Calculated properties

A neutral Cu vacancy defect (Vac_Cu) (site 4 of 5) in Cu₁₀ZrSc [Pmmm, No. 47] (simulation box of 24 atoms) was studied in PBEsol, where its average DOS within approximately ±0.4 eV of the Fermi level equals 0.671 states/eV per atom.
Neutral antisite Ta on the Ni sublattice (Ta_Ni) in Al₅Ni₂TaTi₂ [P4/mbm, No. 127] (simulation box of 40 atoms) was studied in MS-B86bl, where its average DOS within approximately ±0.4 eV of the Fermi level equals 0.598 states/eV per atom.
Within PBEsol, Ga₂Mg₄N [I4₁/amd, No. 141] is found to have an average DOS within approximately ±0.4 eV of the Fermi level of 0.164 states/eV per atom.
Within BLYP, Pd on the Al site (Pd_Al) in NiAs-type aluminium phosphide [P6₃/mmc, No. 194] (1-in-24 replacement) is found to have an average DOS within approximately ±0.4 eV of the Fermi level of 0.176 states/eV per atom.
A neutral Cu vacancy defect (Vac_Cu) (4-fold site) in Ga₄Cu₃La₂Ge [P4̄m2, No. 115] (simulation box of 40 atoms) was studied in r2SCAN, where its average DOS within approximately ±0.4 eV of the Fermi level equals 0.380 states/eV per atom.
Sb on the Co site (Sb_Co) in C15 Co₂Nb [Fd3̄m, No. 227] (25% Sb doping) was studied in LDA, where its average DOS within approximately ±0.4 eV of the Fermi level equals 1.339 states/eV per atom.
GaMo₆Si [Pm3̄, No. 200] was studied in PBEsol, where its average DOS within approximately ±0.4 eV of the Fermi level equals 0.464 states/eV per atom.
A neutral S vacancy (site 1 of 3) in NbPtS3Se [Pm] (24-atom cell) was studied in rev-vdW-DF2, where its average DOS within approximately ±0.4 eV of the Fermi level equals 0.360 states/eV per atom.
MgScPt6 [P4/mmm] was studied in MS1, where its average DOS within approximately ±0.4 eV of the Fermi level equals 0.656 states/eV per atom.
Within LAK, Sc on the Zr site (Sc_Zr) in ordered Hf₀.₅Zr₀.₅Al₂ [F4̄3m, No. 216] (1-in-4 replacement) is found to have an average DOS within approximately ±0.4 eV of the Fermi level of 0.331 states/eV per atom.
Within optB86b-vdW, Zn substituting for Ni (site 3 of 5) in Ni12Sn3Bi [P4/mmm] (8.33% Zn) is found to have an average DOS within approximately ±0.4 eV of the Fermi level of 0.716 states/eV per atom.
A neutral O vacancy defect (Vac_O) (next to 1 Fe and 2 Ir) in IrFeO₄ [I4₁md, No. 109] (simulation box of 24 atoms) was studied in r2SCAN, where its average DOS within approximately ±0.4 eV of the Fermi level equals 0.393 states/eV per atom, its spin polarization near the Fermi level equals 8.19 %, its net magnetic moment of the simulation cell (spin only) equals 0.242 μ_B and its largest atomic spin magnetic moment equals 3.545 μ_B.